First-principles data

Calculations on ordered In<sub>0.5</sub>Al<sub>0.5</sub>Sb [P3m1, #156] with PBEsol on HSE06 bands + spin-orbit coupling yield an electron mobility averaged over all directions at 300 K of 2845 cm²/(V s), an electron mobility perpendicular to the c axis at 300 K of 3778 cm²/(V s), an electron mobility along the c axis at 300 K of 978.8 cm²/(V s), an average electron mobility in the strained plane at 300 K of 2379 cm²/(V s), an electron mobility μ<sub>⊥</sub> (perpendicular to the strained plane, T = 300 K) of 3778 cm²/(V s) and a Tr(μ<sub>h</sub>)/3 at T = 300 K of 1229 cm²/(V s). Experiment gives In0.5Al0.5Sb (alloy, F-43m) a hole mobility of 80 cm²/(V s) (298 K). With LDA, we obtain for Cs2RbBi3Te2SSe3 [P1] an effective mass of electrons of 0.16 m_e. Calculations on ordered CsK<sub>0.5</sub>Rb<sub>0.5</sub>AuP [Pm, #6] with HSE06 yield a directional harmonic mean hole mass ⟨1/m<sub>h</sub>*⟩⁻¹ of 1.639 m_e and an energy relative to the composition-weighted average of Cs<sub>3</sub>RbAu<sub>2</sub>P<sub>2</sub> and K<sub>3</sub>RbAu<sub>2</sub>P<sub>2</sub> in their Pm forms of 9.439 meV atom⁻¹. Calculations on Ag<sub>5</sub>Hf [P4/mmm, #123] (biaxially strained by -1% in the (001) plane) with PBEsol+SOC yield a density of states within about 0.2 eV of the Fermi energy of 0.531 states/eV per atom. Calculations on TiSnO<sub>3</sub> [P2<sub>1</sub>/m, #11] with mBJ (remark: doubtful) yield an effective mass of electrons of 2.87 m_e. Calculations on Y<sub>6</sub>AsPSe<sub>4</sub> [C2/m, #12] with PBEsol yield a longitudinal sound speed in the polycrystalline material of 5.116 km/s, a polycrystalline shear wave velocity of 2.905 km/s and a θ<sub>D</sub>^el of 338.0 K. Calculations on BaTeSe<sub>2</sub> [P4mm, #99] with PET-OMAD-S (machine-learned potential) yield a formation energy per atom of -1.05 eV atom⁻¹. Calculations on OsSrBaH<sub>6</sub> [F-43m, #216] with HSE06 yield a bulk modulus B<sub>0</sub> of 49 GPa.